Formula; Case; Functional; Remark; Energy of the reversed state relative to the start, with the dopants left in place [meV per formula unit]; Spontaneous polarization (half the charge switched along c) [μC/cm²]
ZrO2 (polar orthorhombic, Pca2_1) with Sc on 6.25% of cation sites and O-site vacancies of which 1.56% of O sites are compensating and 3.12% uncompensated; zero stress, one Zr30Sc2O61 SQS supercell, coherent switching path through the t-phase; GGA-PBEsol; not checked against measurements; 9.4; 50.2
Hf0.5Zr0.5O2:Se in the polar Pca21 orthorhombic phase, 6.25% anion-site substitution; zero stress, one Hf16Zr16O60Se4 SQS supercell, coherent switching path through the t-phase; LDA; "not checked against measurements; the tetragonal structure is no minimum here, so the path may pass by others"; 7.3; 66.6
polar orthorhombic (Pca21) HfO2 with Gd on 6.25% of the cation sites and F on 3.12% of the anion sites; fully relaxed at zero stress, one Hf30Gd2O62F2 special quasirandom structure, uniform switching path that exchanges the polar and spacer layers; r²SCAN; not checked against measurements; 30.7; 48.5
wurtzite ZnO with Ca on 25% of the cation sites; (0001) film at -1% biaxial strain, one quasi-random Zn36Ca12O48 cell, uniform polarization reversal through the layered hexagonal structure; GGA-PBEsol; not checked against measurements; 5.1; 77.3
polar orthorhombic (Pca21) HfO2 with Sc on 6.25% of the cation sites and compensating vacancies on 1.56% of the O sites; (111) film at +1% biaxial strain, one quasi-random Hf30Sc2O63 cell, uniform polarization reversal with the polar and spacer layers swapping roles; GGA-PBEsol; not checked against measurements; 9.4; 48.2
polar orthorhombic (Pca21) ZrO2 with Sc on 3.12% of the cation sites and Cl on 1.56% of the anion sites; fully relaxed at zero stress, one Zr31ScO63Cl special quasirandom structure, uniform switching path that exchanges the polar and spacer layers; LDA; not checked against measurements; 31.9; 53.9
cation-codoped polar orthorhombic HfO2 containing Al (6.25% of cation sites) and Nb (6.25% of cation sites); (001) film with εxx = εyy = 0% in the film plane, one Hf28Al2Nb2O64 SQS supercell, all polar units switched together via the tetragonal phase; r²SCAN; "not checked against measurements; the tetragonal structure is distorted"; 2.8; 46.1
polar orthorhombic (Pca21) ZrO2 with Sn on 6.25% of the cation sites; (001) film at -2% biaxial strain, one quasi-random Zr30Sn2O64 cell, uniform polarization reversal with oxygen crossing the cation planes, through Pbcm; GGA-PBEsol; not checked against measurements; 0.2; 65.9